Q: What does rev-vdW-DF2 give for the reaction Rh(acac)(CO)2* + O* → Rh(CO)2* + CH3C(O)2CHC(CH3)O* on Rh(111) (acac: acetylacetonate) (remark: this method missed its lab check; the saddle is only one stage's, and another may be higher; DFT didn't follow the whole path)?
A: The activation barrier from reactants adsorbed at infinite separation is 1.66 eV.

Q: What does r2SCAN+rVV10//rev-vdW-DF2 give for the reaction CH3CH2C(O)CHCHCCH* + O* → CH3CHC(O)CHCHCCH* + OH* on Mo(110) (remark: the same calculation in rev-vdW-DF2 missed its lab check; the barrier may be too low, as DFT didn't follow the whole path)?
A: The activation barrier from reactants adsorbed at infinite separation is 1.65 eV.

Task: estimate the r2SCAN+rVV10//rev-vdW-DF2 result for the reaction Ru(chd)(CO)3* + O* → Ru(cyclo[CH2CHCHCHCHCH])(CO)3* + OH* on Ru(0001) precovered with 7.5 O per nm² (1.59 nm² cell, chd: 1,3-cyclohexadiene) (remark: the same calculation in rev-vdW-DF2 missed its lab check on clean surfaces' barriers).
Answer: activation barrier from reactants adsorbed at infinite separation 1.53 eV